{"formula": "Sn2Si4C3Ge3", "sg": "Cm", "xc": "DFT-PBEsol", "mean separation ⟨d⟩ between tin and its 2 closest neighbors [angstrom]": 2.248}